Calculated properties

Pm-3m YPt3(100) on P-42m AgIn5Se8(001) was studied in r2SCAN+rVV10, where its shortest film–substrate distance equals 2.41 angstrom and its dipole potential step across the interface equals -1.50 eV. Within r2SCAN+rVV10 with HSE06 band edges, the CdCl₂/MoS₂ vdW heterojunction (remark: this method failed a lab check: barrier for holes) is found to have a VBO (MoS₂ relative to CdCl₂) of 2.68 eV. a cubic SrTiO₃ (110)/cubic Cu₃NbSe₄ (110) junction, fit 2 was studied in r2SCAN+rVV10 with HSE06 band edges, where its VBO (SrTiO₃ relative to Cu₃NbSe₄) equals -1.99 eV and its CBO (SrTiO₃ relative to Cu₃NbSe₄) equals -0.805 eV. Within r2SCAN meta-GGA, Sc₄ZrO (space group C2/c, No. 15) (remark: the magnetic order is undecided) is found to have a magnetization M of 0.00 μB/atom. monolayer GeS on PtTe was studied in r2SCAN+rVV10, where its ideal work of separation (unrelaxed) equals 0.353 J m-2, its vertical distance between the monolayer and the surface equals 3.22 angstrom, its contact work function equals 4.76 eV and its vacuum-level shift ΔE_vac upon sheet adsorption equals -0.0111 eV. Within r2SCAN+rVV10, monoclinic MoO₂ (010) with a cubic VN (100) overlayer is found to have a work of separation (WoS) of 1.14 J m-2, a shortest film–substrate distance of 1.85 angstrom and a Φ(VN) − Φ(MoO₂) of -2.29 eV. Within r2SCAN+rVV10, half-Heusler TmNiSb (110) with a cubic CsF (100) overlayer is found to have a work of separation (WoS) of 0.896 J m-2, a shortest film–substrate distance of 2.13 angstrom and a dipole potential step across the interface of -3.31 eV. Within r2SCAN meta-GGA, ZnSc3N2 (space group P63/mmc) is found to have a shear modulus of elasticity of 63 GPa and a Young's modulus (Y) of 162 GPa. the NiSi/Si (001) contact, with segregated Zr was studied in r2SCAN with HSE06 band edges (remark: this method failed a lab check: a barrier's change on adding atoms), where its electron barrier height equals 0.337 eV and its hole barrier height equals 0.782 eV. Within HSE06 hybrid DFT, TlInGa₂Se₄ (space group I422, No. 97) is found to have a theoretical band gap Eg of 0.59 eV. hexagonal YB₂ (101̄1) with a cubic TiRu (100) overlayer was studied in r2SCAN+rVV10, where its work of separation (WoS) equals 3.99 J m-2, its shortest film–substrate distance equals 2.06 angstrom and its Φ(TiRu) − Φ(YB₂) equals 0.557 eV. Within r2SCAN meta-GGA, the Pb/InGaP₂ (001) contact is found to have an interfacial energy of 0.584 J m-2. Within r2SCAN+rVV10 with HSE06 band edges, Pm-3m HfIr3(110) on F-43m ScPtSb(110) (remark: this method failed a lab check: a barrier's change between two metals on one substrate) is found to have an electron barrier height of 0.978 eV and a hole barrier height of -0.201 eV. a trigonal Mg₃Sb₂ (101̄1)/tetragonal TlInSe₂ (100) junction was studied in r2SCAN+rVV10 with HSE06 band edges, where its VBO (Mg₃Sb₂ relative to TlInSe₂) equals 1.30 eV and its CBO (Mg₃Sb₂ relative to TlInSe₂) equals 0.866 eV. Within r2SCAN+rVV10, cubic GaP (110) with a columbite-type CaNb₂O₆ (010) overlayer is found to have a work of separation (WoS) of 0.790 J m-2, a shortest film–substrate distance of 1.92 angstrom and a dipole potential step across the interface of -0.357 eV. Within r2SCAN+rVV10, cubic TiN (100) with a cubic HfN (100) overlayer, fit 2 is found to have a work of separation (WoS) of 1.53 J m-2, a shortest film–substrate distance of 2.31 angstrom and a Φ(HfN) − Φ(TiN) of -0.590 eV. Within r2SCAN+rVV10, tetragonal WO₃ (001) with a NaCl-type NdN (100) overlayer is found to have a work of separation (WoS) of 0.852 J m-2, a shortest film–substrate distance of 2.53 angstrom and a dipole potential step across the interface of -2.57 eV. Within r2SCAN+rVV10 with HSE06 band edges, an orthorhombic InGaN₂ (100) [wurtzite (11-20)]/tetragonal Cu₂ZnGeSe₄ (001) junction is found to have a VBO (InGaN₂ relative to Cu₂ZnGeSe₄) of -0.177 eV and a CBO (InGaN₂ relative to Cu₂ZnGeSe₄) of 0.622 eV. Within r2SCAN+rVV10 with HSE06 band edges, rhombohedral YOF (0001) covered by hexagonal Cd (0001) (remark: this method failed a lab check: a barrier's change between two metals on one substrate) is found to have an electron barrier height of 2.66 eV and a hole barrier height of 4.00 eV. chalcopyrite-type CuPN₂ (100) with a rhombohedral Sb₂Te₃ (0001) overlayer was studied in r2SCAN+rVV10, where its work of separation (WoS) equals 0.538 J m-2, its shortest film–substrate distance equals 2.46 angstrom and its dipole potential step across the interface equals -0.125 eV. a tetragonal CuGaSe₂ (110)/orthorhombic MoO₃ (100) junction was studied in r2SCAN+rVV10 with HSE06 band edges, where its VBO (CuGaSe₂ relative to MoO₃) equals 2.47 eV and its CBO (CuGaSe₂ relative to MoO₃) equals 0.631 eV. Within a dielectric-dependent hybrid + spin-orbit coupling, La₀.₅Bi₀.₅Al₀.₅Sc₀.₅O₃/KNbO₃, (001) orientation, at the in-plane lattice constant of La₀.₅Bi₀.₅Al₀.₅Sc₀.₅O₃ is found to have a VBO (La₀.₅Bi₀.₅Al₀.₅Sc₀.₅O₃ relative to KNbO₃) of 0.986 eV, a theoretical bandgap of La₀.₅Bi₀.₅Al₀.₅Sc₀.₅O₃ of 3.71 eV and a theoretical bandgap of KNbO₃ of 2.97 eV. Within r2SCAN+rVV10 with HSE06 band edges, Fm-3m BaF2(111) on I41/a CaMoO4(001) is found to have a VBO (BaF₂ relative to CaMoO₄) of -1.70 eV and a CBO (BaF₂ relative to CaMoO₄) of 2.32 eV. Fm-3m NdSb(100) on Pnma GeSe(100) was studied in r2SCAN+rVV10, where its shortest film–substrate distance equals 2.88 angstrom and its dipole potential step across the interface equals -0.381 eV. tetragonal ZnCN₂ (110) with an orthorhombic RuAs₂ (010) overlayer, fit 2 was studied in r2SCAN+rVV10, where its work of separation (WoS) equals 0.513 J m-2, its shortest film–substrate distance equals 2.01 angstrom and its dipole potential step across the interface equals -0.321 eV. Within r2SCAN+rVV10 with HSE06 band edges, cubic Rb₂Te (110) covered by face-centered cubic Au (100), fit 3 (remark: this method failed a lab check: a barrier's change between two metals on one substrate) is found to have an electron barrier height of 0.940 eV and a hole barrier height of 1.58 eV. a zircon-type NbBO₄ (100)/tetragonal CuInS₂ (101) junction was studied in r2SCAN+rVV10 with HSE06 band edges, where its VBO (NbBO₄ relative to CuInS₂) equals -2.88 eV and its CBO (NbBO₄ relative to CuInS₂) equals 0.231 eV. Within r2SCAN meta-GGA, the AlFe–ZrO₂ interface (remark: a learned potential made the glass; this method failed a lab check: effective work function on HfO₂) is found to have an effective gate work function φm,eff of 3.72 eV. α-Al (111) with a cubic PrH₂ (111) overlayer was studied in r2SCAN+rVV10, where its work of separation (WoS) equals 1.43 J m-2, its shortest film–substrate distance equals 1.89 angstrom and its Φ(PrH₂) − Φ(Al) equals -1.14 eV. Within r2SCAN+rVV10 with HSE06 band edges, Fddd TiSi2(010) on R-3 BiI3(0001) (remark: this method failed a lab check: a barrier's change between two metals on one substrate) is found to have an electron barrier height of -0.0277 eV and a hole barrier height of 2.03 eV. Fm-3m Fe3Si(110) on Pnma GdScO3(100) was studied in r2SCAN+rVV10 with HSE06 band edges (remark: this method failed a lab check: a barrier's change between two metals on one substrate; 4f levels left out), where its electron barrier height equals 2.46 eV and its hole barrier height equals 3.82 eV. Within HSE06 + spin-orbit coupling, InₓAl₁₋ₓP (x = 0.3125)/AlP, (001) orientation, at the in-plane lattice constant of In₀.₄₃₇₅Al₀.₅₆₂₅P is found to have a CBO (AlP relative to In₀.₃₁₂₅Al₀.₆₈₇₅P) of -0.288 eV, a VBO (In₀.₃₁₂₅Al₀.₆₈₇₅P relative to AlP) of 0.0878 eV, a theoretical bandgap of In₀.₃₁₂₅Al₀.₆₈₇₅P of 2.09 eV and a theoretical bandgap of AlP of 1.89 eV.